Within SevenNet-l3i5 (machine-learned potential), YScIn2N4 (P1, triclinic) is found to have a mean atomic volume of 13.1 A^3/atom.

As measured, Mg0.5Zn0.5O (alloy) has a band gap of 4.5 eV (film, metastable solid solution). Within DFT-PBE, MgZnO2 (R-3m, rhombohedral) (+1.2% biaxial strain parallel to (0001)) is found to have a calculated band gap of 2.58 eV.

Sc3Al2InN6 (Pmm2, orthorhombic) was studied in DFT-r2SCAN, where its calculated band gap equals 1.42 eV.

Within vdW-DF-cx, a two-dimensional structure of Ga2SeS (+1% in-plane biaxial strain) (remark: doubtful) is found to have an electron affinity χ of 4.18 eV.

Sn2Zr2SSe7 (P3m1) (on the lattice of Sn2Pt2SSe7) was studied in HSEsol (remark: doubtful: the step to a band edge, which was taken from another method's bands, may not hold here), where its calculated direct band gap equals 1.113 eV.

Gd3Cu2Ga7 (R-3m) was studied in PBE+U, where its largest single-site spin moment (m_max) equals 7.000 Bohr magnetons.

MoCoP (Pnma, orthorhombic) was studied in DFT-PBE, where its lattice parameter a equals 5.804 Å, its unit-cell parameter b equals 3.731 Å and its lattice parameter c equals 6.727 Å.

As measured, Ni (Fm-3m) has a longitudinal speed of sound of 5810 m/s (fcc, 293 K), a transverse speed of sound of 3000 m/s (298 K) and a Debye temperature of 440 K (calorimetric). Ni (Fm-3m) was studied in EAM (force field), where its longitudinal wave speed cL in a polycrystal equals 5.759 km s⁻¹, its isotropic aggregate VS equals 3.109 km s⁻¹ and its Debye temperature (elastic) equals 465.9 K.